Computed values

Compound  Symmetry  Method  Result
LaYMo2Si2C  Cm  r²SCAN  number of electrons in occupied 5d states per La atom 2.2; number of electrons in occupied 4f states per La atom 0.2; centre of gravity of the occupied La 4f states with respect to the Fermi energy -1.94 eV; number of electrons in occupied 4d states per Y atom 1.9; number of electrons in occupied 4d states per Mo atom 5.2; centre of gravity of the occupied Mo 4d states with respect to the Fermi energy -2.48 eV
monoclinic NiSr2Br6  P21/c, no. 14  r²SCAN+U+rVV10 shifted to the HSE06 gap  long-wavelength index of refraction 1.91; high-frequency dielectric constant 3.64; real part of the complex refractive index at 589 nm 1.95; birefringence in the long-wavelength limit 0.010; refractive-index anisotropy at 589 nm 0.012; Abbe number (ν_d) 27
Mn3Ru  Immm  r²SCAN  second-order elastic constant C44 53.2 GPa; second-order elastic constant C55 123 GPa; second-order elastic constant C66 127 GPa
monoclinic ThMnNa2Se4  P2/m, no. 10  r²SCAN+rVV10  E(VB) − E(VB−1) in the spin channel of the valence-band maximum 0.45 eV
orthorhombic KTaP4O13  P212121, no. 19  r²SCAN  ΔH_f -2.5 eV/atom
orthorhombic Ir2CoY2  Immm, no. 71  r²SCAN  G 42.1 GPa; modulus of elasticity 115 GPa; Poisson coefficient 0.36; ρ 10.6 g/cm³; B 136 GPa; A_U 0.83
Sr2Mg4Zn3Ga  P-4m2  r²SCAN  ⟨q_Bader⟩(Sr) 1.34 e; ⟨q_Bader⟩(Mg) 1.24 e; ⟨q_Bader⟩(Zn) -1.98 e; ⟨q_Bader⟩(Ga) -1.73 e
trigonal ThTlCsCl6  P-31c, no. 163  r²SCAN+rVV10  magnitude of e²qQ/h at the Cl site 6.66 MHz; highest zero-field quadrupole resonance frequency of the Cl nuclei 3.55 MHz
Fe13Co2  C2/m  r²SCAN  number of electrons in occupied 3d states per Fe atom 6.8; centre of gravity of the occupied Fe 3d states with respect to the Fermi energy -2.38 eV; number of electrons in occupied 3d states per Co atom 7.8; centre of gravity of the occupied Co 3d states with respect to the Fermi energy -2.53 eV
triclinic LuCs3As2S8  P-1, no. 2  r²SCAN+rVV10  energy above the ground-state hull 18 meV atom⁻¹; atomization energy per atom 3.77 eV/atom; ρ 3.80 g/cm³
Ca3Cr2H12  P-3m1  r²SCAN shifted to the HSE06 gap  lowest photon energy with direct absorption coefficient α_dir ≥ 1 μm⁻¹ 4.30 eV; computed offset of the absorption onset above the band gap 0.26 eV; lowest photon energy with direct absorption coefficient α_dir ≥ 10 μm⁻¹ 4.61 eV; direct contribution to the absorption coefficient at 589 nm 0.00 per μm; ideal solar cell efficiency η (thickness L = 0.5 μm, direct absorption) 0.0 %
trigonal AuNiAs2  P-3m1, no. 164  r²SCAN  Fermi-level DOS projected onto Ni 3d orbitals (per eV per Ni atom) 0.41; Fermi-level DOS projected onto Au 5d orbitals (per eV per Au atom) 0.14; Fermi-level DOS projected onto As 4s orbitals (per eV per As atom) 0.057; Fermi-level DOS projected onto As 4p orbitals (per eV per As atom) 0.35
tetragonal Al2GaCo3  P4/mmm, no. 123  r²SCAN  magnitude of e²qQ/h at the Al site 0.965 MHz; highest zero-field quadrupole resonance frequency of the Al nuclei 0.267 MHz
rhombohedral Bi3CeTl3Se8  R-3m, no. 166  r²SCAN+rVV10  cell volume per atom 31 Å^3/atom
tetragonal Bi2La4O  I4/mmm, no. 139  r²SCAN+rVV10  L* 66; redness (a*) 1; b* 3; CIELAB chroma 3
Co2RuIr  I-4m2  r²SCAN  Fermi-level DOS including spin-orbit effects 1.14 per eV per atom; SOC-corrected cohesive energy 5.33 eV/atom